Computed values

With HSE06, we obtain for tetragonal Pb2MgSSe2 (space group I4mm, #107) (same cell size and shape as Pb2CdSSe2) a calculated energy gap of 1.52 eV.